GGA-PBEsol run on non-polar orthorhombic (Pbcn) HfO2 with La on 6.25% of the cation sites and compensating vacancies on 1.56% of the O sites, with the dopants filling adjacent cation planes in turn, normal to the polar phase's b axis, Hf30La2O63 cell at its equilibrium lattice parameters (remark: not checked against measurements) finished: smallest pseudocubic lattice constant = 4.966 angstrom, intermediate axis length of the pseudocubic unit cell = 5.205 angstrom, longest pseudocubic lattice parameter = 5.639 angstrom